{"compound": "amorphous SiO2 with 4.1 OH per nm²", "system": "reaction [C4H7O2]* + Mo(CO)6 → [C4H7O2]Mo(CO)5* + CO at a full inhibitor layer of butanoic acid (bound by nPrCOOH + OH* → C4H7O2* + H2O; 3.4 per nm²), less one molecule per cell,, 1.45 nm² cell, gas at 10 Pa", "method": "transition-state theory on rev-vdW-DF2//r2SCAN+rVV10", "remark": "not checked against measurements; a higher saddle may lie on the way; an unconfirmed saddle; one patch of a glass that a learned potential made; the slab has a lower form; with estimated vibrations", "base-10 logarithm of the per-site net rate in s⁻¹ at 150 °C, assuming no competing reactions": -8.1, "base-10 logarithm of the per-site net rate in s⁻¹ at 250 °C, assuming no competing reactions": -6.5, "base-10 logarithm of the per-site net rate in s⁻¹ at 350 °C, assuming no competing reactions": -5.3}
{"compound": "amorphous Si3N4 with 4.3 NH2 and 4.3 NH per nm²", "system": "reaction N-H* + MoO2Cl2 → N-MoO2Cl* + HCl at a full inhibitor layer of butyltrihydroxysilane (bound by Si(nBu)(OH)3 + NH2* → SiC4H11O3* + NH3; 3.4 per nm²), less one molecule per cell,, 1.16 nm² cell, gas at 10 Pa", "method": "transition-state theory on HSE06-D3(BJ)//r2SCAN+rVV10", "remark": "not checked against measurements; an unconfirmed saddle; its edge-sharing tetrahedra may be unusually reactive; one patch of a glass that a learned potential made; the reference layer relaxed to a lower form; the separated products may be too high; the slab has a lower form; with estimated vibrations", "base-10 logarithm of the per-site net rate in s⁻¹ at 250 °C, assuming no competing reactions": 4.0, "base-10 logarithm of the per-site net rate in s⁻¹ at 400 °C, assuming no competing reactions": 3.6, "base-10 logarithm of the per-site net rate in s⁻¹ at 550 °C, assuming no competing reactions": 3.3}